Q: What does r²SCAN give for LaPdSn2 (space group Cmcm)?
A: The bare conduction-electron plasma energy E_p is 4.12 eV, the lowest bare plasma energy over all polarisations is 3.08 eV, the first (lowest) plasmon energy is 12.46 eV, the α_s (opaque sample) is 46 %, the luminous transmittance T_lum for a 10 nm thin film is 29 % and the width of the energy range where the principal components of Re ε differ in sign is 0.00 eV.

Task: estimate the r²SCAN+U result for monoclinic AgMo₂O₁₃P₃ (space group P2₁/c, monoclinic).
Answer: N_v at 300 K 1.7e+20 cm^-3, separation of the two highest valence bands in the VBM spin channel 0.00 eV and energy separation between the spin-up and spin-down valence-band maxima 0.32 eV